formula, space group, case, experiment, method, remark, result
(10-10) LiYSi surface, P-62m, film thickness 18.0 Å, -, DFT (PBEsol), -, E_vac − E_F 3.0 eV
Mn4CdZnS8, F-43m, -, -, PW91, doubtful: it includes the strain energy of another functional's geometry, mixing enthalpy with respect to Fd-3m ZnMn2S4 and Fd-3m CdMn2S4 44.08 meV per atom
β1-AlCu3, -, -, a = 5.832 Å (Fe3Al type (D0_3)), DFT-LDA, -, unit cell dimension a 5.694 Å
Zn3Cd2S3Te2, R3m, -, -, PET-OMat-S (machine-learned potential), -, bulk modulus 48 GPa
Te-I, -, "As_Te, substituted fraction x = 1/27", -, DFT (PBEsol), "doubtful: the k-mesh, or the interpolation on it, may be too coarse", unit cell dimension a 4.401 Å; length of lattice vector c 5.714 Å; average distance from the impurity site to the 2 nearest atoms 2.695 Å; atomic volume change ΔΩ/Ω_0 -2.191 %
(11-20) ordered Si0.5Ge0.25Sn0.25 surface, R3m, 4.1-Å-thick slab passivated with hydrogen, -, r2SCAN meta-GGA, -, E_vac − E_CBM 2.9 eV
1T-HfS2, P-3m1, "freestanding sheet, 3-layer slab", -, PBE0@PBE, -, "theoretical direct gap E_g,dir 3.624 eV"
(110) rocksalt LaSe surface, Fm-3m, film thickness 10.6 Å, -, r2SCAN meta-GGA, -, electronic DOS in a window of about ±0.2 eV centered on the Fermi energy 0.750 states/eV per atom
(111) Rh surface, -, film thickness 4.4 Å, -, DFT (PBE), -, surface energy per unit area 2.0 J/m²
CdPbSTe, R3m, "(11-20) surface, 4.2 Å film", -, DFT (PBEsol), -, surface energy per unit area 0.2 J/m²
(11-20) ordered Ga0.5Al0.5Sb surface, P3m1, film thickness 6.6 Å, -, PBE0@PBE, -, theoretical bandgap 1.6 eV
(110) Li2O surface, Fm-3m, film thickness 8.2 Å, -, HSE06@PBE, -, E_vac − E_CBM 1.3 eV
ordered Mg0.2Zn0.8O, Cm, -, -, DFT (PBEsol), -, ΔH_f -1.7 eV/atom
TiSrO3, R3m, "neutral V_Sr, 35-atom simulation cell", -, DFT (PBEsol), -, largest local magnetic moment (spin contribution) 0.110 Bohr magnetons
Al2GaIn2As5, R3m, -, -, DFT (PBEsol), doubtful: the gap is so narrow that the bands may be inverted, electron effective mass m* 0.03 mₑ
FeBi2ScO6, R3, -, -, CHGNet 0.3.0 (machine-learned potential), not the ground state, C44 38.46 GPa; Poisson's ratio (Voigt–Reuss–Hill average) 0.304; longitudinal wave velocity of the polycrystalline aggregate 4.240 km/s; S-wave velocity of the polycrystalline material 2.251 km/s; elastic-constant Debye temperature T_D 314.9 K